* In5AlP6 (Pm): PET-OMat-S (machine-learned potential) formation energy -0.29 eV per atom
* In2MnFeO6 (R3): GGA-PBE (remark: not the ground state) formation energy -1.45 eV per atom
* Fe2PtNi (Pmmm): GGA-PBEsol formation energy -0.12 eV per atom
* ZnSiN2 (P3m1): MACE-MPA-0 (machine-learned potential) formation energy -0.54 eV per atom